DFT results

## O adatom on Ni-terminated δ-Ni2Si(100) (b < a < c setting) with 5.7 CO nm⁻² preadsorbed, A = 1.05 nm²
r2SCAN+rVV10//rev-vdW-DF2 results
remark: the same calculation in rev-vdW-DF2 missed its lab check on clean surfaces
E_f (vs. H2O(g), H2(g)): -0.32 eV
adsorption energy relative to that on the clean surface (positive = destabilized): 0.03 eV

## Ir(100) slab with adsorbed atomic Si
rev-vdW-DF2 results
remark: this method missed its lab check
E_f (vs. SiH4(g), H2(g)): -2.47 eV